Calculated properties

attack by H3PO4(aq) on the SiON model cluster Si(NHSiH3)2(OH)-OSiH3 with rupture of the Si–O bond (3 extra explicit H2O, [etchant] = 1 M, associative pathway) was studied in PBE0-D3(BJ)/SMD//B3LYP-D4 (remark: this method missed its lab check), where its maximum Gibbs energy rise from the reactants or any minimum to a later transition state at 25 °C equals 63.9 kJ mol⁻¹ and its log10 of the pseudo-first-order Eyring rate constant per bond in s⁻¹ at 25 °C and 1 mol/L etchant equals 1.6.
hydrolysis of the Ge–Sn bond in the GeSn cluster model Ge(OH)3-SnH3 by H2O in aqueous solution (3 additional explicit water molecules, pure water, associative mechanism) was studied in r2SCAN-D4/SMD//B3LYP-D4 (remark: this method missed its lab check), where its maximum Gibbs energy rise from the reactants or any minimum to a later transition state at 25 °C equals 116.0 kJ mol⁻¹ and its log10 k (Eyring, per bond, k in s⁻¹, 25 °C, pure water) equals -7.5.
Within LC-ωPBE-D3(BJ)/SMD//B3LYP-D4, H3PO4-induced splitting of GeH2(SiH3)-OH (SiGe model cluster) at its Ge–O bond under aqueous conditions (3 extra explicit H2O, [etchant] = 1 M, associative pathway) (remark: this method missed its lab check) is found to have a maximum Gibbs energy rise from the reactants or any minimum to a later transition state at 25 °C of 45.0 kJ mol⁻¹ and a log10 of the pseudo-first-order Eyring rate constant per bond in s⁻¹ at 25 °C and 1 mol/L etchant of 4.9.
Within r2SCAN-D4/SMD//B3LYP-D4, hydrolytic cleavage of the gallium–arsenic bond of the GaAs model compound Ga(OH)2(H2O)-AsH2 by H3O⁺ in aqueous acid (4 additional explicit water molecules, 1 M etchant, hydrolysis) (remark: this method missed its lab check; the metal has fewer neighbors than in many solids, so may react far more easily than its film; the metal may hold too few waters; ωB97M-V's barriers on metals are below measured ones) is found to have a maximum Gibbs energy rise from the reactants or any minimum to a later transition state at 25 °C of 62.3 kJ mol⁻¹ and a log10 of the pseudo-first-order Eyring rate constant per bond in s⁻¹ at 25 °C and 1 mol/L etchant of 1.9.
Within LC-ωPBE-D3(BJ)/SMD//B3LYP-D4, hydrolytic cleavage of the gallium–phosphorus bond of the GaP model compound GaCl2(H2O)-PH2 by H3O⁺ in aqueous acid (3 additional explicit water molecules, 1 M etchant, hydrolysis) (remark: this method missed its lab check; the metal has fewer neighbors than in many solids, so may react far more easily than its film; the metal may hold too few waters; ωB97M-V's barriers on metals are below measured ones) is found to have a maximum Gibbs energy rise from the reactants or any minimum to a later transition state at 25 °C of 47.1 kJ mol⁻¹ and a log10 of the pseudo-first-order Eyring rate constant per bond in s⁻¹ at 25 °C and 1 mol/L etchant of 4.5.
Within r2SCAN-D4/SMD//B3LYP-D4, the aqueous cleavage of the Si-O bond of SiF3-OSi(NH2)3 (a cluster model of silicon oxynitride) by HF2⁻ (3 further explicit waters, etchant at 1 mol/L, a second alternative to the lowest path found, associative path) (remark: this method missed its lab check; rough, as a constrained structure stands in for a saddle) is found to have a maximum Gibbs energy rise from the reactants or any minimum to a later transition state at 25 °C of 60.6 kJ mol⁻¹.
the solution-phase oxidation by HO2⁻ of the Ge–Si linkage in GeH(SiH3)(OH)–SiH3 (a cluster mimicking SiGe, with water as solvent) (1 M etchant, +3 explicit H2O, multi-step oxidation) was studied in LC-ωPBE-D3(BJ)/SMD//B3LYP-D4 (remark: this method missed its lab check; ωB97M-V's barriers for Ge and SiGe are far above those from measured etch rates), where its maximum Gibbs energy rise from the reactants or any minimum to a later transition state at 25 °C equals 67.5 kJ mol⁻¹ and its log10 of the pseudo-first-order Eyring rate constant per bond in s⁻¹ at 25 °C and 1 mol/L etchant equals 1.0.
hydrolytic cleavage of the indium–nitrogen bond of the InN model compound InCl2(H2O)-NH2 by H3O⁺ in aqueous acid (3 additional explicit water molecules, 1 M etchant, hydrolysis) was studied in ωB97M-V/SMD//B3LYP-D4 (remark: this method missed its lab check; the metal has fewer neighbors than in many solids, so may react far more easily than its film; the metal may hold too few waters; ωB97M-V's barriers on metals are below measured ones), where its maximum Gibbs energy rise from the reactants or any minimum to a later transition state at 25 °C equals 62.2 kJ mol⁻¹ and its log10 of the pseudo-first-order Eyring rate constant per bond in s⁻¹ at 25 °C and 1 mol/L etchant equals 1.9.